α-cristobalite SiO2(101) with 4.9 Q³ silanols/nm², C atom (in C12H14Y; bonded to 3 C and Y; one of 2 alike) of the adsorbed product of the step O-H* + Y(MeCp)3 → O-Y(MeCp)2* + MeCpH, adsorbate coverage of 0.61 per nm² by PBEsol ΔSCF on r²SCAN+rVV10 geometries (remark: its lab check passed, but had no case like this; the product may have lower forms) => core-level C 1s binding energy (from the vacuum level of the adsorbate-free surface, calibrated to one measured line) 289.56 eV
a-HfO2 with F coverage of 6.7 nm⁻², C atom (bonded to H and 2 C) of intact adsorbed hexafluoroacetylacetone (enol), adsorbate coverage of 0.84 per nm² by r²SCAN ΔSCF on r²SCAN+rVV10 geometries (remark: its lab check passed, but had no case like this; one small patch, and a learned potential made the glass; the surface is metastable, as it has a lower form; a bond of the surface opens) => core-level C 1s binding energy (from the vacuum level of the adsorbate-free surface, calibrated to one measured line) 290.44 eV
a-Al2O3 with F coverage of 7.2 nm⁻², C atom (bonded to 3 H and Al; one of 2 alike) of intact adsorbed AlMe2(OiPr), adsorbate coverage of 0.90 per nm² by r²SCAN ΔSCF on r²SCAN+rVV10 geometries (remark: its lab check passed, but had no case like this; one small patch, and a learned potential made the glass; the surface is metastable, as it has a lower form; a bond of the surface opens) => core-level C 1s binding energy (from the vacuum level of the adsorbate-free surface, calibrated to one measured line) 289.12 eV